DFT results

formula; system; functional; remark; energy change from the stoichiometric interface (relative to N2 at 0 K, uncorrected) [eV per N removed]
(0001)-oriented wurtzite Al0.67Sc0.33N between short-circuited titanium-terminated TiN(111) electrodes; 8 cation planes thick, ordered alloy with zigzag chains of the rarer cation, rock-salt TiN strained to fit the film, abrupt single-domain model, with 1/3 N removed for each outermost cation at its top interface, polarized away from the top interface; LDA on r2SCAN+rVV10 geometries; "not checked against measurements; the electrode is strained by up to 5.6%; includes any change in the interface's reconstruction"; 3.54